Computed values

DFT (PBEsol) gives the (100) surface of rutile GeO2 (P42/mnm) (11.1 Å film) an ionization energy of 8.4 eV.